Calculated properties

According to r2SCAN, Cd2PCl2 [C2/m] has a mean bond length between the Cd site and its 2 nearest neighbours of 2.469 Å.